First-principles data

We ran GGA-PBEsol on the barium zirconium tin oxide Ba₃Zr₂SnO₉ (space group Pmm2, orthorhombic) (on the lattice of Ba3Ti2SnO9) and found that its mean distance to the nearest neighbour is 2.173 Å and its mean distance from the Zr site to its 6 nearest neighbours is 2.023 Å.